First-principles data

compound	functional	remark	result
V2AlC/Si (111) metal-semiconductor junction	r2SCAN with HSE06 band edges	this method failed its lab check	electron barrier height 0.48 eV; hole barrier height 0.64 eV
Cu2ZnSiTe4 (110)/tetragonal BaTiO3 (100)	r2SCAN+rVV10	-	W_sep 0.53 J m-2; minimum distance across the interface d_min 1.92 Å; interface dipole barrier 0.46 eV
YScO3–LaSc0.25Al0.75O3 heterointerface, coherently strained to (001)-oriented YScO3	a dielectric-dependent hybrid + spin-orbit coupling	this method failed a lab check: barrier for electrons	CBO (LaSc0.25Al0.75O3 relative to YScO3) -0.654 eV
phosphorene/MoSi2N4 bilayer	r2SCAN+rVV10 with HSE06 band edges	this method failed a lab check: barrier for holes	VBO (MoSi2N4 relative to phosphorene) -0.610 eV
TaSi2 (0001)/Mn2Au (110)	r2SCAN+rVV10	-	W_sep 3.49 J m-2; minimum distance across the interface d_min 2.46 Å; contact potential difference -0.42 eV
GaP0.8125Sb0.1875/Ge on Ge(110)	HSE06 + spin-orbit coupling	-	VBO (GaP0.8125Sb0.1875 relative to Ge) -0.558 eV; computed bandgap of GaP0.8125Sb0.1875 1.542 eV; computed bandgap of Ge 0.716 eV
amorphous Al2O3 covered by crystalline Hf3Nb, with 4.5 O/nm² at the interface	r²SCAN	a learned potential made the glass	metal work function after separation from the dielectric 3.895 eV; unrelaxed W_sep 2.690 J m-2
hexagonal C (0001) contact on Y6WO12 (10-11)	r2SCAN+rVV10 with HSE06 band edges	this method failed a lab check: a barrier's change between two metals on one substrate	electron barrier height 1.93 eV; hole barrier height 2.49 eV